compound & symmetry & theory & result \\
\hline
Cd$_{3}$Co$_{3}$Fe$_{2}$O$_{12}$ & Ia$\bar{3}$d & r²SCAN+U & density 5.89 g/cm³; energy above competing phases 98 meV/atom \\
YAl$_{3}$Se$_{6}$ & P1 & r²SCAN+rVV10 & density 4.12 g/cm³; energy above competing phases 15 meV/atom; cohesive energy 4.46 eV/atom \\
Cs2RbK6P3 & P-3m1 & LAK & density 2.51 g/cm³; energy above competing phases 1 meV/atom \\
YTi$_{3}$N$_{5}$ & Pbcm & r2SCAN meta-GGA & density 5.21 g/cm³; energy above competing phases 18 meV/atom; cohesive energy 6.45 eV/atom; states at Fermi level 0.01 per eV per atom \\
Re$_{4}$Ir$_{5}$B & P$\bar{6}$m2 & r2SCAN meta-GGA & density 21.02 g/cm³; energy above competing phases 107 meV/atom; cohesive energy 7.32 eV/atom; states at Fermi level 0.55 per eV per atom \\
AgInO(AsO$_{4}$) & P$\bar{1}$ & r²SCAN+rVV10 & density 5.94 g/cm³; energy above competing phases 63 meV/atom; cohesive energy 4.13 eV/atom \\
La$_{3}$InO$_{6}$ & Cmc2$_{1}$ & r2SCAN meta-GGA & density 6.34 g/cm³; energy above competing phases 29 meV/atom; cohesive energy 6.33 eV/atom \\
InWO$_{3}$ & C2/m & r2SCAN meta-GGA & density 8.13 g/cm³; energy above competing phases 25 meV/atom; cohesive energy 5.64 eV/atom \\
NaTi$_{2}$Ge$_{2}$NOF$_{18}$ & P$\bar{1}$ & r2SCAN meta-GGA & density 3.04 g/cm³; energy above competing phases -13 meV/atom; cohesive energy 4.47 eV/atom \\
AlCrO$_{4}$F & Pnma & r²SCAN+rVV10 & density 3.23 g/cm³; energy above competing phases -30 meV/atom; cohesive energy 5.37 eV/atom \\
Ti$_{3}$Cu$_{3}$Sb$_{4}$ & R3m & r²SCAN+rVV10 & density 6.98 g/cm³; energy above competing phases 78 meV/atom; cohesive energy 4.12 eV/atom; states at Fermi level 0.27 per eV per atom \\
Ca$_{3}$MoO$_{5}$ & Pnma & r2SCAN meta-GGA & density 4.03 g/cm³; energy above competing phases 101 meV/atom; cohesive energy 5.70 eV/atom; states at Fermi level 0.04 per eV per atom \\
ScBe$_{2}$CN & P3m1 & r2SCAN meta-GGA & density 3.41 g/cm³; cohesive energy 5.76 eV/atom \\
Zr$_{3}$CoZn & P4/mmm & r2SCAN meta-GGA & density 7.06 g/cm³; energy above competing phases 23 meV/atom; cohesive energy 4.89 eV/atom; states at Fermi level 0.71 per eV per atom \\
BiAlSe$_{2}$F$_{4}$ & P1 & r²SCAN+rVV10 & density 5.27 g/cm³; energy above competing phases 81 meV/atom; cohesive energy 4.31 eV/atom \\
MnFe$_{4}$B$_{2}$P & I4/mcm & r2SCAN meta-GGA & density 7.05 g/cm³; energy above competing phases 38 meV/atom; cohesive energy 5.03 eV/atom; states at Fermi level 0.58 per eV per atom \\